Compound, Symmetry, System, Functional, Remark, ω_max(Γ) [1/cm]
PdNb3Ta2, "Cmmm, orthorhombic", -, DFT (PBEsol), without LO-TO splitting, 216
Li2HCl, "R-3m, rhombohedral", under biaxial strain of +2% in the (0001) plane, DFT (PBEsol), without LO-TO splitting, 736
Mo2Ti, "Fd-3m, cubic", -, MACE-MPA-0 (machine-learned potential), without LO-TO splitting, 246
ScTe4, "P4/mcc, tetragonal", -, MACE-MPA-0 (machine-learned potential), without LO-TO splitting, 233
Ni5TlAs, P4/mmm, -, PET-OMat-S (machine-learned potential), without LO-TO splitting, 286
Cu3Fe, "I4/mmm, tetragonal", -, SevenNet-l3i5 (machine-learned potential), without LO-TO splitting, 234
Pd5Y2Si2, "P4/mmm, tetragonal", -, SevenNet-l3i5 (machine-learned potential), without LO-TO splitting, 405
cubic spinel Ge2SiN4, -, -, DFT (PBEsol), without LO-TO splitting, 856